| Formula | Symmetry | System | Theory | Remark | Result |
|---|---|---|---|---|---|
| Au8Ag3 | No. 12 | +3% (001) biaxial strain | HSE | doubtful: the k-mesh, or the interpolation on it, may be too coarse | average DOS within approximately ±0.4 eV of the Fermi level 0.220 states/eV per atom |
| Ba3Mn2FeO9 | No. 156 | +1.5% (0001) biaxial strain | GGA-PBEsol | - | average DOS within approximately ±0.4 eV of the Fermi level 0.428 states/eV per atom; degree of spin polarisation around E_F 31.55 %; highest spin moment of any atom 3.151 μB; E_strain 4.962 meV per atom; average of the two in-plane principal stresses (tension taken as positive) 4.557 GPa |
| Rh5PtAl6 | Cmmm | - | r2SCAN+rVV10 | - | average DOS within approximately ±0.4 eV of the Fermi level 0.306 states/eV per atom |
| ZrVMo2N4 | No. 10 | P2/m site ordering, fraction of unlike pairs = 22% | r²SCAN | - | average DOS within approximately ±0.4 eV of the Fermi level 0.398 states/eV per atom; energy measured from that of the P2/m ordering with an unlike-pair fraction of 44% 13.06 meV per atom |
| Hf3Zr2NbN6 | No. 156 | - | HISS | - | average DOS within approximately ±0.4 eV of the Fermi level 0.211 states/eV per atom |
| Y2Zn17 | No. 166 | +1.2% (0001) biaxial strain | DFT-LDA | - | average DOS within approximately ±0.4 eV of the Fermi level 0.219 states/eV per atom; E_strain 3.357 meV per atom; average of the two in-plane principal stresses (tension taken as positive) 3.271 GPa |
| Ti2Nb3CrN6 | No. 156 | - | HSE | - | average DOS within approximately ±0.4 eV of the Fermi level 0.320 states/eV per atom; degree of spin polarisation around E_F -5.54 %; highest spin moment of any atom 2.431 μB |
| ScPd2Sb | No. 225 | - | r2SCAN+SOC | - | average DOS within approximately ±0.4 eV of the Fermi level 0.317 states/eV per atom |
| YRu4Sn6 | No. 121 | - | AM05 | - | average DOS within approximately ±0.4 eV of the Fermi level 0.582 states/eV per atom |
| ordered SnS1.2Te0.8 | No. 156 | -1.6% (0001) biaxial strain | r2SCAN+D3(BJ) | - | average DOS within approximately ±0.4 eV of the Fermi level 0.285 states/eV per atom; average of the two in-plane principal stresses (tension taken as positive) -1.852 GPa |
| TaNbW6 | P4/mmm | - | BEEF-vdW | - | average DOS within approximately ±0.4 eV of the Fermi level 0.413 states/eV per atom |
| Fe4CoNi15 | No. 123 | - | GGA-PBEsol | - | average DOS within approximately ±0.4 eV of the Fermi level 0.991 states/eV per atom; degree of spin polarisation around E_F -64.05 %; highest spin moment of any atom 2.870 μB |
| Mn5CoIn6 | Immm | - | BEEF-vdW | - | average DOS within approximately ±0.4 eV of the Fermi level 0.907 states/eV per atom; degree of spin polarisation around E_F -39.26 %; highest spin moment of any atom 2.927 μB |
| TiNb2Ru4Al | No. 166 | R-3m site ordering, fraction of unlike pairs = 100% | GGA-PBEsol | - | average DOS within approximately ±0.4 eV of the Fermi level 0.561 states/eV per atom |
| SrLaCu2Ge12 | No. 139 | - | GGA-PBEsol | - | average DOS within approximately ±0.4 eV of the Fermi level 0.448 states/eV per atom |
| Cd3Zn3SeTe5 | No. 10 | pressurized to 1.5 GPa | GGA-PBEsol | - | average DOS within approximately ±0.4 eV of the Fermi level 0.371 states/eV per atom |
| In4Al2N3Sb3 | P3m1 | on the lattice of In4Al2N3As3 | r²SCAN | - | average DOS within approximately ±0.4 eV of the Fermi level 0.217 states/eV per atom |
| PdNi6Si4 | P3m1 | - | GGA-PBEsol | - | average DOS within approximately ±0.4 eV of the Fermi level 0.498 states/eV per atom |
| Co2AgCu | No. 166 | up-up-down-down antiferromagnetic order | r²SCAN | - | average DOS within approximately ±0.4 eV of the Fermi level 0.647 states/eV per atom; highest spin moment of any atom 1.810 μB; relative energy vs. the run started with all spins parallel 204.0 meV per Co atom |
| Pd2CoNiSb8 | No. 2 | - | GGA-PBEsol | - | average DOS within approximately ±0.4 eV of the Fermi level 0.463 states/eV per atom |
| GeIrSi | Pnma | - | GGA-PBEsol | - | average DOS within approximately ±0.4 eV of the Fermi level 0.327 states/eV per atom |
| Pt2PdFe9 | P4/mmm | -1.5% uniaxial strain along [001], other dimensions held | TM | - | average DOS within approximately ±0.4 eV of the Fermi level 1.028 states/eV per atom; degree of spin polarisation around E_F -50.68 %; highest spin moment of any atom 2.688 μB |
| VSiC2 | No. 156 | uniaxially strained by -0.5% along [11-20] | DFT-LDA | - | average DOS within approximately ±0.4 eV of the Fermi level 0.390 states/eV per atom |
| Hf2Ti2Cr3N7 | No. 160 | - | r²SCAN | doubtful | average DOS within approximately ±0.4 eV of the Fermi level 0.274 states/eV per atom; degree of spin polarisation around E_F -33.70 %; highest spin moment of any atom 2.461 μB |